DFT-r2SCAN predicts that Zr at the coincidence interface of Al(111) with Ti-terminated TiN(111) (substituting for Al 3.6 Å from the interface plane, one solute atom per 0.90 nm², matched at 13:12 surface cells, rotated by 16.1°, TiN strained by -1.7% and -1.7%) (remark: not checked against measurements; an idealized interface, with no sites tried inside the TiN; may depend on the cell's size) has a segregation energy from a substitutional site in bulk Al (negative if bound) of 0.14 eV. DFT-r2SCAN predicts that the Si-doped Σ19(331)[1-10] symmetric tilt GB of fcc Al (Al substitutional site, 1.9 Å off the boundary plane, 1 solute/0.87 nm²) (remark: this method missed its lab check) has a segregation energy from a substitutional site in bulk Al (negative if bound) of -0.05 eV.